| formula | system | method | remark | result |
|---|---|---|---|---|
| bare Ge(111)-(2×2) surface with adatoms | reaction Ga(CH3)3(g) → Ga(CH3)2* + CH3* (dissociative adsorption; Ga(CH3)2 goes to the Ge rest atom and CH3 to the Ge adatom) at an adatom and the nearest rest atom (bare Ge and bare Ge), A = 1.66 nm² per surface cell | transition-state theory on rev-vdW-DF2//r²SCAN+rVV10 | r2SCAN+rVV10 missed its lab check on barriers | log₁₀ of the first-order rate constant for reaction from the adsorbed state, in s⁻¹, at 300 °C 9.3; log₁₀ of the first-order rate constant for reaction from the adsorbed state, in s⁻¹, at 400 °C 9.8; log₁₀ of the first-order rate constant for reaction from the adsorbed state, in s⁻¹, at 500 °C 10.2 |
| Si(110) (rest of the surface covered with H) | reaction SnH3* + H* → SnH2* + H2(g) (elimination from an adsorbed fragment; the group's H leaves with the other site's H) at two bonded surface atoms (Si-SnH3 and Si-H), in-plane supercell area of 1.25 nm² | transition-state theory on HSE06-D3(BJ)//r²SCAN+rVV10 with a ωB97M-V cluster correction | not checked against measurements | decadic logarithm of the unimolecular rate constant in s⁻¹ for barrier crossing at 400 °C -3.0; decadic logarithm of the unimolecular rate constant in s⁻¹ for barrier crossing at 600 °C 0.8; decadic logarithm of the unimolecular rate constant in s⁻¹ for barrier crossing at 800 °C 3.1; decadic logarithm of the unimolecular rate constant in s⁻¹ for barrier crossing at 1000 °C 4.8 |
| OH-covered SiO2 (0001) surface (α-quartz model) with 9.7 silanediol-type hydroxyls per nm², counted as OH | etch step (*O)2Si(OH)2 + HF(g) + HF(g) → (*O)2SiF(OH) + HF(g) + H2O(g) (HF replacing OH, with a second HF as the proton's relay), surface area of 1.44 nm² per cell | transition-state theory on rev-vdW-DF2//r²SCAN+rVV10 | r2SCAN+rVV10 missed its lab check on barriers; the products lie above the transition state | log10 of the first-order rate constant in s⁻¹ for reaction of the adsorbed reactant at 25 °C -2.0; log10 of the first-order rate constant in s⁻¹ for reaction of the adsorbed reactant at 250 °C 3.9; log10 of the first-order rate constant in s⁻¹ for reaction of the adsorbed reactant at 600 °C 7.0 |
| hydroxyl-covered α-Al2O3(0001) surface bearing 15.3 bridging OH groups nm⁻² | reaction O-H* + NiCp2 → O-Ni(C5H5)* + CpH (first ligand exchange), A = 1.37 nm² per surface cell | transition-state theory on rev-vdW-DF2//r²SCAN+rVV10 | r2SCAN+rVV10 missed its lab check on barriers | log₁₀ of the first-order rate constant for reaction from the adsorbed state, in s⁻¹, at 100 °C -12.2; log₁₀ of the first-order rate constant for reaction from the adsorbed state, in s⁻¹, at 200 °C -6.8; log₁₀ of the first-order rate constant for reaction from the adsorbed state, in s⁻¹, at 300 °C -3.3; log₁₀ of the first-order rate constant for reaction from the adsorbed state, in s⁻¹, at 400 °C -0.9 |
| amorphous Si3N4 with NH2 and NH surface densities of 4.3 and 4.3 nm⁻² | etch step (*N)Si(OH)3 + H2O(g) → *NH + Si(OH)4(g) (H2O breaking the last Si-N back bond; once the site has reacted with 2 H2O), scission of the 1.75 Å bond at the Si with starting bonds Si-O 1.62, 1.64, 1.64 Å and Si-N 1.75 Å, in-plane cell area 1.16 nm² | transition-state theory on RPBE//r²SCAN+rVV10 | r2SCAN+rVV10 missed its lab check on barriers; its edge-sharing tetrahedra may be unusually reactive; one patch of a glass that a learned potential made; one site of one small amorphous model; the surface is metastable, as it has a lower form | base-10 logarithm of the first-order rate constant in s⁻¹ for reaction of the adsorbed reactant at 25 °C -16.9 |